First-principles data

[r2SCAN on HSE06 geometries] wurtzite AlN (P63mc), Ti on Al's site, charge 0, spin 1/2, about Cs symmetry, nucleus: N with 3 Al at 1.86 to 1.88 Å and 1 Ti at 2.00 Å, 2.0 Å from the atom with the most spin, mean of 2 alike (remark: in a test radical the isotropic part was over 25% off the all-electron value): isotropic hyperfine parameter A_iso of ¹⁴N = -1.32 MHz, nitrogen-14 anisotropic hyperfine parameter (A∥ − a)/2 = 1.10 MHz